Compound & System & Method & Remark & Result \\
\hline
H/Ge(100)-(2×1) (1 ML, one H per dimer atom) & surface Ge atom (bonded to H and 3 Ge; level with the surface's top heavy atom; one of 8 alike) & PBEsol ΔSCF on r²SCAN+rVV10 geometries & a 3p hole stands in for the 3d one & Ge 3d5/2 XPS binding energy on the vacuum scale with single-line experimental calibration 33.83 eV; Ge 3d5/2 binding energy shift relative to the substrate peak 0.12 eV \\
Si0.5Ge0.5(100) with OH and H coadsorbed at the Si and Ge sites, respectively, of every dimer, on alternate sides of the row & surface Ge atom (bonded to H and 2 Ge, and to C of the adsorbate; 1.4 Å below the adsorbate-free surface's top heavy atom) beside reacted CO2 (inserted into a surface Ge-Si bond), adsorbed at an areal density of 0.82/nm² & r²SCAN ΔSCF on r²SCAN+rVV10 geometries & one random arrangement of the alloy; a 3p hole stands in for the 3d one; other products may be lower & Ge 3d5/2 core ionization energy (relative to the vacuum level of the surface with no adsorbate, calibrated using one experimental peak) 33.85 eV; Ge 3d5/2 binding energy shift relative to the substrate peak 0.54 eV; initial-state contribution to the Ge 3d5/2 core-level shift relative to the substrate peak 0.18 eV; core-hole screening contribution to the Ge 3d5/2 BE shift relative to the substrate signal 0.36 eV \\